{"compound": "BiSbTe3", "space_group": "P2/m, monoclinic", "system": "interstitial Mn atom, an ordered alloy", "method": "HSE06 hybrid DFT", "remark": "this charge state isn't settled", "nearest-neighbor Mn-Te distance (charge state +2) [angstrom]": 2.89}